Calculated properties

| compound | theory | remark | minimum adatom–Cu distance at the TS of the lowest-barrier hop [angstrom] | adatom height at the transition state of the easiest hop, relative to the clean surface's outermost atom [angstrom] | Bader charge at the transition state for the most favourable hop [e] | Hirshfeld spin moment (absolute value) of the diffusing adatom at the top of the lowest hopping barrier [μ_B] |
|---|---|---|---|---|---|---|
| isolated Co adatom on Cu(111) with 25% Si in the top layer | r2SCAN+rVV10 | the added element's arrangement is assumed | 2.32 | 1.82 | 0.25 | 2.13 |